Task: estimate the DFT-HSE06 result for tetragonal BaTiO3 ((110) biaxial strain, ε_∥ = -2.4%, ε_⊥ = 0).
Answer: calculated bandgap 3.3 eV
In experiments on unstrained BaTiO3 (tetragonal, P4mm), the band gap is 3.2 eV.

Q: What does B3PW91 give for ordered In0.5Al0.5Sb (R3m, No. 160) (ε_biax = +0.75% in the (0001) plane)?
A: The calculated bandgap is 1.3 eV.

Q: What does DFT-HSE06 give for ordered Ga0.5Al0.5N (Cm, No. 8)?
A: The calculated bandgap is 4.3 eV.

Task: estimate the BEEF-vdW result for Ta2V3Cu (R-3m, No. 166).
Answer: calculated bandgap 0.0 eV

Task: estimate the optB88-vdW result for RuSn2 (I4/mcm, No. 140) (ε_biax = +2% in the (110) plane).
Answer: calculated bandgap 0.0 eV

Q: What does N12-SX give for ordered Ba0.25Sr0.75O (Pm-3m, No. 221) (at 6 GPa)?
A: The calculated bandgap is 3.8 eV.

Task: estimate the DFT-HSE06 result for tialite (Al2TiO5) (-1.2% strain applied along the [010] axis).
Answer: calculated bandgap 4.7 eV

Q: What does HSE06+D3(BJ) give for Ge3SeS5 (P3m1, No. 156)?
A: The calculated bandgap is 0.6 eV.